First-principles data

an O vacancy near the interface of monoclinic ZrO2(001) on amorphous SiO2, 1.5 Å into the monoclinic ZrO2 from interface 1, at a site bonded to 3 Zr; HSE06 (remark: one site in one model; includes a wider rearrangement of the stack; this method missed its lab check); transition level above valence band of monoclinic ZrO2 (+2/+1) 3.52 eV; transition level below conduction band of monoclinic ZrO2 (+2/+1) 1.69 eV; transition level above valence band of amorphous SiO2 (+2/+1) 4.06 eV; transition level below conduction band of amorphous SiO2 (+2/+1) 3.41 eV